{"compound": "trigonal SnSi5", "space_group": "P3m1", "method": "GFN1-xTB (tight binding)", "bulk modulus [GPa]": 73}
{"compound": "tetragonal AlMo2Nb3", "space_group": "P4/mmm", "method": "r2SCAN meta-GGA", "bulk modulus [GPa]": 192}
{"compound": "orthorhombic Hg5Se3Te2", "space_group": "Imm2", "method": "SevenNet-l3i5 (machine-learned potential)", "bulk modulus [GPa]": 38}
{"compound": "tetragonal NiCs2BrCl5", "space_group": "I4mm", "method": "DFT (PBEsol)", "bulk modulus [GPa]": 12}